We ran HSE06 on a native Bi interstitial (Biᵢ) in YBi(PO₄)₂ (I-4m2, no. 119) (remark: further charges may be stable) and found that its transition level above valence band (+3/+2) is 2.94 eV, its transition level below conduction band (+3/+2) is 3.30 eV, its transition level above valence band (+2/+1) is 3.16 eV, its transition level below conduction band (+2/+1) is 3.08 eV, its transition level above valence band (+1/0) is 3.98 eV and its transition level below conduction band (+1/0) is 2.26 eV.
When a dilute Cu solute in YNiGa2 (Cmcm) is calculated with r2SCAN (remark: it replaces Ni; with a chemical potential of -0.46 eV for the replaced atom), the heat of solution from its element is 0.03 eV.